DFT results

Crystal	Space group	Method	E_f [eV atom⁻¹]
Mg4La4N4SO3	Cm	MACE-MPA-0 (machine-learned potential)	-1.77